Simulation summary

Crystal  Symmetry  Method  Result
B2CrW  Amm2  r²SCAN  interband ε2 (3 eV) 14; interband ε2 (5 eV) 12
Al2CoPt  P4/mmm  r²SCAN  interband ε2 (3 eV) 12; interband ε2 (5 eV) 7.2
La2NiRh3Sn4  P-4m2  r²SCAN  interband ε2 (0.5 eV) 78; interband ε2 (0.75 eV) 46; interband ε2 (1 eV) 29; interband ε2 (1.25 eV) 16; interband ε2 (1.5 eV) 14; interband ε2 (2 eV) 12
AuMgSr  P4/nmm  r²SCAN  interband ε2 (0.5 eV) 59; interband ε2 (0.75 eV) 22; interband ε2 (1 eV) 15; interband ε2 (1.25 eV) 20; interband ε2 (1.5 eV) 20; interband ε2 (2 eV) 13
Mg6Rh5Ga  Immm  r²SCAN  interband ε2 (0.5 eV) 69; interband ε2 (0.75 eV) 42; interband ε2 (1 eV) 36; interband ε2 (1.25 eV) 39; interband ε2 (1.5 eV) 30; interband ε2 (2 eV) 18
Ir6Zn5Zr  Cmmm  r²SCAN  interband ε2 (0.5 eV) 65; interband ε2 (0.75 eV) 36; interband ε2 (1 eV) 20; interband ε2 (1.25 eV) 14; interband ε2 (1.5 eV) 13; interband ε2 (2 eV) 16
B2Rh5Sc3  P4/mbm  r²SCAN  interband ε2 (3 eV) 12; interband ε2 (5 eV) 13
GdPaRu2  P4/mmm  r²SCAN  interband ε2 (3 eV) 23; interband ε2 (5 eV) 11
La3Ni4  Immm  r²SCAN  interband ε2 (3 eV) 15; interband ε2 (5 eV) 5.8
La2Ni4RhSb3  P-4m2  r²SCAN  interband ε2 (0.5 eV) 46; interband ε2 (0.75 eV) 30; interband ε2 (1 eV) 30; interband ε2 (1.25 eV) 25; interband ε2 (1.5 eV) 20; interband ε2 (2 eV) 13
Y6SiS5  C2/m  r²SCAN  interband ε2 (3 eV) 4.7; interband ε2 (5 eV) 4.5
SmAuIn  P-62m  r²SCAN  interband ε2 (0.5 eV) 11; interband ε2 (0.75 eV) 23; interband ε2 (1 eV) 34; interband ε2 (1.25 eV) 40; interband ε2 (1.5 eV) 33; interband ε2 (2 eV) 22
LaAu9Sn2  R-3m  r²SCAN  interband ε2 (0.5 eV) 112; interband ε2 (0.75 eV) 68; interband ε2 (1 eV) 57; interband ε2 (1.25 eV) 30; interband ε2 (1.5 eV) 21; interband ε2 (2 eV) 20
Ga4Pd2RhSr  R-3m  r²SCAN  interband ε2 (0.5 eV) 39; interband ε2 (0.75 eV) 31; interband ε2 (1 eV) 22; interband ε2 (1.25 eV) 23; interband ε2 (1.5 eV) 19; interband ε2 (2 eV) 11
Ba2Au3InGe4  P-4m2  r²SCAN  interband ε2 (3 eV) 14; interband ε2 (5 eV) 6.6
Ir5PtTi2  Pbam  r²SCAN  interband ε2 (3 eV) 41; interband ε2 (5 eV) 8.0
Ge3La2Li2  Cmcm  r²SCAN  interband ε2 (3 eV) 17; interband ε2 (5 eV) 9.1
Ni2SiZr  P6_3/mmc  r²SCAN  interband ε2 (3 eV) 17; interband ε2 (5 eV) 9.4
CaPd6Sb4  P-6m2  r²SCAN  interband ε2 (3 eV) 10; interband ε2 (5 eV) 7.3
BiScSbO6  P-31c  r²SCAN  interband ε2 (0.5 eV) 0.41; interband ε2 (0.75 eV) 0.05; interband ε2 (1 eV) 0.50; interband ε2 (1.25 eV) 1.4; interband ε2 (1.5 eV) 1.3; interband ε2 (2 eV) 1.9
CuGa5Ir6  Cmmm  r²SCAN  interband ε2 (3 eV) 14; interband ε2 (5 eV) 7.4
MgZrAu  P63/mmc  r²SCAN  interband ε2 (3 eV) 15; interband ε2 (5 eV) 5.6
Mg4PdPt15  P4/mmm  r²SCAN  interband ε2 (3 eV) 12; interband ε2 (5 eV) 4.7
LaAu2AlSn  P4/nmm  r²SCAN  interband ε2 (0.5 eV) 48; interband ε2 (0.75 eV) 33; interband ε2 (1 eV) 22; interband ε2 (1.25 eV) 16; interband ε2 (1.5 eV) 18; interband ε2 (2 eV) 16
Au4LaSc2Zn  R-3m  r²SCAN  interband ε2 (3 eV) 7.5; interband ε2 (5 eV) 9.0
Y3BiSb2  P-3m1  r²SCAN+rVV10  interband ε2 (0.5 eV) 3.4; interband ε2 (0.75 eV) 0.67; interband ε2 (1 eV) 8.7; interband ε2 (1.25 eV) 15; interband ε2 (1.5 eV) 13; interband ε2 (2 eV) 13
AgNi4Zn5  P4/mmm  r²SCAN  interband ε2 (3 eV) 8.2; interband ε2 (5 eV) 7.0
MoNb4Sb4  I4/m  r²SCAN  interband ε2 (0.5 eV) 46; interband ε2 (0.75 eV) 41; interband ε2 (1 eV) 39; interband ε2 (1.25 eV) 33; interband ε2 (1.5 eV) 25; interband ε2 (2 eV) 20
Sr2GeSi  P21/m  r²SCAN  interband ε2 (0.5 eV) 10; interband ε2 (0.75 eV) 10; interband ε2 (1 eV) 11; interband ε2 (1.25 eV) 5.2; interband ε2 (1.5 eV) 5.1; interband ε2 (2 eV) 7.9
Ga3Sb3Zr10  P-62m  r²SCAN  interband ε2 (0.5 eV) 41; interband ε2 (0.75 eV) 34; interband ε2 (1 eV) 27; interband ε2 (1.25 eV) 26; interband ε2 (1.5 eV) 26; interband ε2 (2 eV) 22
Au2GaSc4Zn  R-3m  r²SCAN  interband ε2 (3 eV) 11; interband ε2 (5 eV) 7.3
AlGeNi3  P-1  r²SCAN  interband ε2 (3 eV) 10; interband ε2 (5 eV) 12